DFT results

KMoO2 (R-3m), start: HSE06
functional: G0W0@HSE06
HSE06+G0W0 band gap: 3.66 eV
smallest direct QP gap between same-spin bands from one-shot GW on HSE06: 3.70 eV
splitting between majority- and minority-spin conduction band edges in HSE06-based G0W0: 0.00 eV
VBM exchange splitting ΔEex (G₀W₀/HSE06): 0.00 eV

orthorhombic CrSeI (Pmmn), start: HSE06
functional: G0W0@HSE06
HSE06+G0W0 band gap: 1.58 eV
smallest direct QP gap between same-spin bands from one-shot GW on HSE06: 1.74 eV
splitting between majority- and minority-spin conduction band edges in HSE06-based G0W0: 1.32 eV
VBM exchange splitting ΔEex (G₀W₀/HSE06): 0.12 eV

rhombohedral CdInSnMoO6 (R3), start: HSE06
functional: G0W0@HSE06
HSE06+G0W0 band gap: 1.61 eV
smallest direct QP gap between same-spin bands from one-shot GW on HSE06: 1.72 eV
splitting between majority- and minority-spin conduction band edges in HSE06-based G0W0: 0.00 eV
VBM exchange splitting ΔEex (G₀W₀/HSE06): 0.00 eV

Mg6Ni3Fe2O12 (C2/m), start: HSE06
functional: G0W0@HSE06
HSE06+G0W0 band gap: 4.14 eV
smallest direct QP gap between same-spin bands from one-shot GW on HSE06: 4.21 eV
splitting between majority- and minority-spin conduction band edges in HSE06-based G0W0: 2.05 eV
VBM exchange splitting ΔEex (G₀W₀/HSE06): 0.24 eV

Co5O4(AsO4) (F-43m), start: HSE06
functional: G0W0@HSE06
HSE06+G0W0 band gap: 2.31 eV
smallest direct QP gap between same-spin bands from one-shot GW on HSE06: 2.47 eV
splitting between majority- and minority-spin conduction band edges in HSE06-based G0W0: 0.39 eV
VBM exchange splitting ΔEex (G₀W₀/HSE06): 0.07 eV

tetragonal Cu2MnSiO4 (I-42m), start: HSE06
functional: G0W0@HSE06
HSE06+G0W0 band gap: 1.51 eV
smallest direct QP gap between same-spin bands from one-shot GW on HSE06: 1.62 eV
splitting between majority- and minority-spin conduction band edges in HSE06-based G0W0: 0.20 eV
VBM exchange splitting ΔEex (G₀W₀/HSE06): 0.07 eV